| Formula | Space group | Theory | Result |
|---|---|---|---|
| CeAg3Br7 | Cm | r2SCAN+rVV10 | E(VB) − E(VB−1) 0.28 eV |
| Sc6RuIr5 | Cmmm | r2SCAN | hyperbolic bandwidth 0.00 eV; average interband ε₂ between 800 and 2500 nm 48 |
| CaGa3Mg | Cmcm | r2SCAN | 400–700 nm absorption cross section per volume of a sphere in water in the small-particle limit 15 μm²/μm³; 700–1350 nm absorption cross section per volume of a sphere in water in the small-particle limit 8.5 μm²/μm³ |
| GeNb2O6 | R3m | r2SCAN | average Bader volume of Ge 20.0 Å^3; average Bader volume of Nb 9.2 Å^3; average Bader volume of O 14.0 Å^3 |